Computed values

Q: What does PET-OMat-S (machine-learned potential) give for Mo3Co4Sn2 (P-3m1, no. 164)?
A: The frequency of the lowest Γ-point optical mode (negative values denote imaginary frequencies) is 74.90 cm⁻¹.